Simulation summary

r2SCAN+rVV10 run on BiHgNa [#62], (101) face (remark: perhaps lowered by a distortion) finished: surface energy = 0.41 J/m²
r2SCAN+DMFT at 600 K, paramagnetic run on CrGaO3PSr2 [#129], double counting: following, bands: r2scan, kelvin: 600 finished: paramagnet's gap by DMFT = 0.0 eV, lasting local moment by DMFT = 1.53 μB, instantaneous local moment by DMFT = 2.45 μB
r2SCAN+rVV10 run on FeNi2Bi [Pmna] finished: net moment = 1.05 μB per atom
r2SCAN+rVV10 run on O5Sc2Sn2 [#14] finished: net moment = 0.00 μB per atom
r2SCAN meta-GGA run on OSrZn [#129] finished: energy of formation = -1.83 eV per atom
r2SCAN+U run on La4Mn3NiO12 [#2] finished: density = 6.77 g/cm³, energy above competing phases = 1 meV/atom, states at Fermi level = 0.06 per eV per atom
r2SCAN meta-GGA run on LuYCo2C2 [Pmmm], (102) surface finished: surface energy = 1.92 J/m²
r2SCAN+U run on Mo2O8Tc [#12] finished: energy above competing phases = 23 meV/atom